Formula	Space group	Case	Functional	Remark	Result
Cd1 Ni6 Ta1	#123	-	DFT-PBEsol	-	atomic volume 12.1 Å³/atom
Co1 Pt4	#139	↑↓↑↓ spin stacking of (110) planes	DFT-PBEsol	-	atomic volume 14.1 Å³/atom
CdGa4P4S	R3m	+0.75% biaxial strain in the (10-10) plane	DFT-HSE06	-	calculated smallest direct gap 2.290 eV; elastic strain energy 1.016 meV per atom; mean in-plane stress σ∥ (positive = tensile) 1.251 GPa
Na3ReH6	Fm-3m	-	DFT-r2SCAN	-	density of states within about 0.2 eV of the Fermi energy 0.408 states/eV per atom; spin polarization near EF -100 %; maximum atom-resolved spin moment 1.913 μ_B
PbBeSTe	I-4m2	-	DFT-HSE06	doubtful	electron effective mass 0.31 m0
Bi1 Ca5 O2 P1	#8	-	PBEsol+D3(BJ)	-	electron effective mass 0.23 m0
4H-germanium	-	sheared by +3% between the [11-20] and [1-100] axes	DFT-PBEsol	-	elastic strain energy 3.105 meV per atom; shear component of the stress tensor 1.440 GPa
Ge3 Se2 Sn2 Te3	#44	+1.5% [001] uniaxial strain	r²SCANh	-	calculated smallest direct gap 0.471 eV
La1 Mn1 Si1	#129	-	DFT-PBEsol	-	atomic volume 19.7 Å³/atom
Sr4ZnCdGe4O2S12	P-4	-	DFT-r2SCAN	-	E_form -1.45 eV per atom
Co3GaGe2	P6/mmm	-	DFT-PBEsol	-	wavenumber of the lowest-lying optical phonon at the Brillouin zone centre (negative if imaginary) 125.7 cm⁻¹
strontium carbonate (SrCO3)	#155	-	DFT-r2SCAN	-	calculated smallest direct gap 5.341 eV